First-principles data

| Formula | Case | Theory | Remark | Activation energy of the reverse reaction from the separately adsorbed products [eV] |
|---|---|---|---|---|
| Si₂H₆* → SiH₃SiH₂* + H* on Ru(101̄5) with 2.4 Me-amd per nm² | 1.69 nm² cell, Me-amd: N,N'-dimethylacetamidinate | rev-vdW-DF2 | this method missed its lab check on clean surfaces' barriers; an adsorbate has partly split; an adsorbed state may be short-lived | 0.58 |